Q: What does HSE06 on r2SCAN geometries give for a Ga atom (bonded to 4 O; 3.23 Å from the defect) at interstitial H (charge +1; as a hydroxyl; nearest metals Zn at 2.6 Å, Ga at 2.6 Å, Zn at 2.7 Å, In at 2.8 Å and In at 3.2 Å) in InGaZnO4 (amorphous, quench rate = 3 K/ps) (remark: such values missed their lab check; a learned potential made the glass; includes a lasting rearrangement of the glass)?
A: The C_Q (e²qQ/h) of ⁷¹Ga is 21.3 MHz.

Task: estimate the LAK on r2SCAN geometries result for a Ga atom (bonded to 4 O; 3.87 Å from the defect) at an O vacancy (charge 0; the missing O was bonded to 4 Ga; nearest metals Ga at 1.5 Å, Ga at 1.8 Å, Ga at 2.3 Å, Ga at 2.3 Å and Ga at 3.4 Å) in Ga2O3 (amorphous) (remark: such values missed their lab check; a learned potential made the glass).
Answer: C_Q (e²qQ/h) of ⁷¹Ga 13.6 MHz